Simulation summary

According to r²SCAN+rVV10, a surface Ge atom (bonded to 3 Si, and to Sn of the adsorbate; 1.5 Å below the adsorbate-free surface's top heavy atom) beside reacted Sn(NMe2)4 (turned into C8H26N4Sn (with H2 from the slab, on Ge)) on Si0.5Ge0.5(100) surface with OH bound to the Si atom and H to the Ge atom of each dimer, on alternating sides of the row (adsorbate coverage of 0.82 per nm²) (remark: one random arrangement of the alloy; other products may be lower) has a distance from Ge to its nearest bonded Si neighbour of 2.43 angstrom, a longest Ge-Si bond distance of 2.52 angstrom and a Ge(surface)-Sn(adsorbate) bond distance of 2.72 angstrom.